{"formula": "Mn2As", "sg": "P4/nmm", "xc": "r²SCAN", "lattice constant a [Å]": 3.796, "lattice constant c [Å]": 6.526, "density [g/cm³]": 6.527, "mean distance to the nearest neighbour [Å]": 2.582, "lab value": "a = 3.76, c = 6.27 Å (Cu2Sb type)"}